Formula	Symmetry	Case	Functional	Remark	Common logarithm of the equilibrium O-to-host atom ratio in solid solution at 100 °C	Common logarithm of the equilibrium O-to-host atom ratio in solid solution at 400 °C	Common logarithm of the equilibrium O-to-host atom ratio in solid solution at 800 °C
RhSi	Pnma	O_i defect, under 1 bar of O2, if no compound forms	RPBE on rescaled r²SCAN geometries	not checked against measurements	-14.0	-10.0	-8.0